Simulation summary

Q: What does rev-vdW-DF2//r2SCAN+rVV10 give for the reaction Si-O-H* + SiH3(NiPr2) → Si-O-SiH3* + HNiPr2 (next cycle's ligand exchange; following O-H* + SiCl4 → O-SiCl3* + HCl and then O-SiCl3* + H2O → O-SiCl2(OH)* + HCl and then O-SiCl2(OH)* + H2O → O-SiCl(OH)2* + HCl and then O-SiCl(OH)2* + H2O → O-Si(OH)3* + HCl; the grafted Si is bonded to one O of the surface) on α-cristobalite SiO2(101) with a single-silanol density of 4.9 nm⁻² (1.63 nm² cell) (remark: r2SCAN+rVV10 missed its lab check on barriers; a higher saddle may lie on the way; a lower path may exist; the saddle covers only part of the step)?
A: The forward barrier from the adsorbed state is 0.35 eV, the ΔETS (vs. separated reactants) is -0.51 eV and the overall ΔE‡ including the desorption step (greatest rise from any state to any that follows it) is 0.35 eV.

Task: estimate the rev-vdW-DF2//r2SCAN+rVV10 result for the reaction In(CH3)3(g) → In(CH3)2* + CH3* (dissociative adsorption; In(CH3)2 goes to the Si rest atom and CH3 to the Si adatom) at an adatom and the nearest rest atom (bare Si and bare Si) on 2×2 adatom structure of clean Si(111) (1.54 nm² cell) (remark: r2SCAN+rVV10 missed its lab check on barriers).
Answer: Ea (relative to the adsorbed state) 0.06 eV, energy of the transition state above the separated reactants -0.99 eV and backward reaction barrier 1.59 eV

Task: estimate the HSE06-D3(BJ)//r2SCAN+rVV10 with a ωB97M-V cluster correction result for the etch step (*N)2(*NH)Si(OH) + HF(g) + NH3(g) → (*N)2SiF(OH)···*NH2 + NH3(g) (HF adding across the Si-N back bond (to *NH), with NH3 as the proton's relay) on β-Si3N4(0001) slab capped with 6.0 OH/nm² and 6.0 NH/nm² (1.50 nm² cell) (remark: r2SCAN+rVV10 missed its lab check on barriers; a higher saddle may lie on the way; a lower path may exist; a proton is already shared or passed in the adsorbed state; the saddle covers only a later part of the step; the surface is metastable, as it has a lower form).
Answer: forward barrier from the adsorbed state 1.50 eV and effective activation energy Ea,eff (largest rise from any state to any subsequent state, desorption included) 1.79 eV